crystal	system	method	remark	barrier height ΔE‡ relative to the infinitely separated molecule and glass [eV]
ZnSnO3 (amorphous)	reaction Zn-O + H2O → Zn-OH + H-O of one molecule with one Zn-O bond, single typical site, bond length 2.06 Å, first shell of target Zn: 5 O, of leaving O: 2 Sn and 2 Zn, angles to the bond at O: 104°, 109°, 110°	PBE0-D3(BJ) on r²SCAN+rVV10 geometries	barely checked against measurements; a learned potential made the glass; other bonds change too; probably about 0.2 eV too low, to judge by coupled cluster on molecules; the search is unsure in glasses with a metal; the highest of 2 saddles; the H passes by way of another atom; the energy may include a settling of the glass; a higher saddle may lie on the way	1.37